formula & functional & remark & result \\
\hline
IrGe₄ (0001) grown on TbMg (111) & r2SCAN+rVV10 & - & work of separation 3.43 J/m²; shortest distance across 2.62 Å; contact potential 1.85 eV \\
P21212 Pd7Se4(010) on C2/c SrSiO3(100), fit 2 & r2SCAN+rVV10 & this method failed a lab check: work of separation & work of separation 0.941 J/m² \\
bcc W (110) grown on LaNbO₄ (010) & r2SCAN+rVV10 & this method failed a lab check: work of separation & work of separation 1.42 J/m² \\
P6422 TaSi2(0001) on R-3m Sr2NI(0001) & r2SCAN+rVV10 & this method failed a lab check: work of separation & work of separation 0.526 J/m² \\
rhombohedral Ga₂O₃ (0001) grown on InP (111)B & r2SCAN+rVV10 & - & work of separation 1.48 J/m²; shortest distance across 2.07 Å; interface dipole 0.780 eV \\
Cmcm LaRh(010) on Pm-3m KMgF3(100), fit 2 & r2SCAN+rVV10 & this method failed a lab check: work of separation & work of separation 0.563 J/m² \\
Mo₂B (001) grown on SnO (001) & r2SCAN+rVV10 & this method failed a lab check: work of separation & work of separation 1.64 J/m² \\
Nb (100) grown on Nb₂Se₃ (101̄) & r2SCAN+rVV10 & - & work of separation 2.37 J/m²; shortest distance across 2.57 Å; contact potential -1.28 eV \\